We ran vdW-DF-cx on RbK₄AuBi₂ (R3̄m) and found that its volume is 38.7 Å³ per atom.
When Y2ZrP3 (I4/mmm) is calculated with BEEF-vdW, the volume is 21.1 Å³ per atom.
When TiGe (Immm) is calculated with GGA-PBEsol, the volume is 16.2 Å³ per atom.
We ran r2SCAN+D3(BJ) on Ca₂Rh₃Mg (R3̄m) and found that its volume is 18.1 Å³ per atom.
We ran GGA-PBEsol on double perovskite Sr2AlTaO6 (Fm-3m) (+2% biaxial strain in the (110) plane) and found that its volume is 12.1 Å³ per atom.
We ran r²SCAN on AgAu₂TeSe₃I (Cm) (uniaxial [001] strain of -1.5%) and found that its volume is 29.1 Å³ per atom.
When Ti₂Pt₂SnSi (P4̄m2) is calculated with GGA-PBEsol, the volume is 18.0 Å³ per atom.
When MgHf3As4 (Pm-3m) is calculated with r²SCAN, the volume is 19.9 Å³ per atom.